compound; symmetry; functional; highest polar longitudinal frequency [cm-1]
Cd3HgS4; #31; r2SCAN and r2SCAN+rVV10; 300
Cu2O14Sr9Zn4; #12; DFT (r2SCAN); 676
C6H12MnN8O4; #2; r2SCAN+rVV10 and HSE06; 3328
AgGa4InTe8; #5; r2SCAN and r2SCAN+rVV10; 232